First-principles data

Formula; System; Functional; Remark; VBM depth below the mean vacuum level of the two faces [eV]; E_vac − E_CBM averaged over both faces [eV]; Computed bandgap energy (counting any surface states) [eV]
a free-standing (101) film of 7 cation layers cut from non-polar orthorhombic (Pbcn) Hf0.5Zr0.5O2; indexed on a 4.9 × 5.7 × 5.2 Å cell, Hf and Zr in alternate planes, bare; one-shot HSE06 on r2SCAN+rVV10 orbitals and geometries; "not checked against measurements; the k-mesh can miss a band edge"; 7.48; 1.98; 5.50